At the DFT-r2SCAN level, NbFeBe4 in P-6m2 shows a formation energy of -0.1 eV/atom.
According to r2SCAN+U+rVV10, KMnO2 in Cm has a formation energy of -1.9 eV/atom.
According to r2SCAN+rVV10, BaI<sub>2</sub> in P-3m1 has a formation energy of -2.0 eV/atom. Experiment gives BaI2 (PbCl2 type, Pnma) a formation enthalpy of -144 kcal/mol (298 K).
At the r2SCAN+rVV10 level, NaC7 in P2/m shows a formation energy of 0.0 eV/atom.
At the r2SCAN+U+rVV10 level, TiCl2 in Fd-3m shows a formation energy of -1.9 eV/atom. In the lab, TiCl2 (P-3m1) shows a formation enthalpy of -1.775 eV/atom (298 K).
At the DFT-r2SCAN level, CePd₂Al₅ in #71 shows a formation energy of -0.7 eV/atom.
At the DFT-HSE06 level, trigonal HfMo2O8 in P-3m1 shows a formation energy of -2.4 eV/atom.
At the r2SCAN+U level, Li<sub>4</sub>Co<sub>7</sub>O<sub>14</sub> in C2/m shows a formation energy of -1.4 eV/atom.